Calculated properties

When TaWAl6 (space group Cmmm) is calculated with GGA-PBEsol, the volume per atom is 15.2 Å^3/atom.
When Tl2PdNaF6 (space group I4/mmm, #139) is calculated with GGA-PBEsol, the lowest ω_opt(Γ) (< 0 if imaginary) is -34.35 cm^-1.
When a sheet of BiSbSeTe2 (space group R3m) (1 layer) is calculated with PBEsol+D3(BJ), the hole effective mass (harmonic mean over directions) is 0.379 m₀.
When a Mo3RbSe3(0001) slab (space group P6_3/m, #176) (8.9 Å thick film) is calculated with GGA-PBEsol, the E_vac − E_CBM is 4.18 eV.
When Ca-site Sc in Sn3AuCa3Ge2 (space group P31m, #157) (substituted fraction x = 1/9) is calculated with GGA-PBEsol, the substitutional energy is 0.45 eV.
When vanadium-site Ti in C15 Laves phase V2Ta (substituted fraction x = 1/16) is calculated with GGA-PBEsol, the substitutional energy is 0.61 eV.
When Te-site Bi (next to 4 Hg) in Zn2Hg4Se3Te3 (space group Pm, #6) (substituted fraction x = 1/6) is calculated with LDA (remark: doubtful: the moment doesn't fit the electron count, so bands are partly filled on this k-mesh), the total magnetic moment per cell is 0.567 μ_B and the maximum site-projected spin moment is 0.143 μ_B.
We ran r²SCAN+D3(BJ)-ATM on the (100) surface of GaAl2AsSb2 (space group I-4m2) (6.4 Å film) and found that its VBM depth below vacuum is 4.99 eV.